Calculated properties

When Cd2Sn4Te5S (Cmmm) is calculated with HISS, the calculated energy gap is 0.00 eV.
When Ag substituting for Al in AlB2 (P6/mmm) (1 in 24) is calculated with SG4 (remark: doubtful), the energy of substitution is 1.93 eV.
When GaRu4Ti5 (P4/mmm) is calculated with r²SCAN, the unit-cell parameter a is 3.084 Å, the unit cell dimension c is 15.36 Å, the mass density is 8.106 g/cm3, the mean nearest-neighbor separation is 2.651 Å and the smallest interatomic separation is 2.627 Å.
We ran HSE on Ga at the In position (Ga_{In}) (site 3 of 3) in ordered In0.5Al0.5Sb (Pm) (substituted fraction x = 1/12) and found that its calculated largest spacing between adjacent energy levels near the Fermi level is 1.232 eV and its calculated energy separation between the highest filled and lowest empty states is 1.232 eV.
When GaInSc4N6 (Pm) is calculated with r²SCAN, the unit-cell parameter a is 5.514 Å, the unit-cell edge length b is 3.167 Å and the unit cell dimension c is 7.758 Å.
We ran BEEF-vdW on a neutral Cu vacancy defect (Vac_{Cu}) in AlCu3La2 (P63/mmc) (relative to the pure elements, supercell of 36 atoms) (remark: doubtful: it includes the strain energy of another functional's geometry) and found that its formation energy E_f is 1.10 eV.
We ran GGA-PBEsol on Sn4Zn4Cu8CSe15 (Cm) and found that its calculated energy separation between the highest filled and lowest empty states is 0.000 eV.
We ran GGA-PBEsol on AgY3Mg2 (P4/mmm) and found that its enthalpy of formation is -0.18 eV per atom.